Computed values

| crystal | space group | method | wavelength of the reflectance dip [nm] | reflectance at the local minimum of the reflection spectrum [%] |
|---|---|---|---|---|
| cubic Sr$_{6}$Sb$_{2}$ON | #225 | r2SCAN+rVV10 | 690 | 9 |
| tetragonal Ga$_{2}$Rh$_{4}$MnV | #123 | r2SCAN meta-GGA | 430 | 47 |